Formula & Symmetry & Theory & Result \\
\hline
γ-NH4I & - & r²SCAN+rVV10 & effective hole mass parallel to the ab plane 1.9 mₑ; hole effective mass along the c axis 0.66 mₑ \\
Cs2BaCo2O6 & C2/m & r²SCAN+U & hole effective mass along the a axis 2.1 mₑ; hole effective mass along b 11 mₑ \\